DFT results

crystal & symmetry & system & theory & remark & result \\
\hline
scheelite lanthanum orthoniobate & - & neutral Ar in an interstitial position (Arᵢ), 24-atom supercell, elemental reference states & MS2 & doubtful: it includes the strain energy of another functional's geometry & defect formation enthalpy ΔH_f 4.87 eV \\
HfTiGe₂Si₂ & F222 & - & DFT (PBEsol) & - & lattice parameter a 4.990 Å; b-axis length 8.542 Å; c 8.831 Å; density ρ 7.549 g cm⁻³; average nearest-neighbor distance 2.624 Å; shortest interatomic distance 2.614 Å \\
CrCS & Pmn2₁ & - & DFT (PBE) & - & density of states N(E) averaged over approximately E_F ± 0.2 eV 0.635 states/eV per atom \\
Sr₂HfNbO₆ & P2₁/c & - & r2SCAN meta-GGA & - & density of states N(E) averaged over approximately E_F ± 0.4 eV 0.251 states/eV per atom \\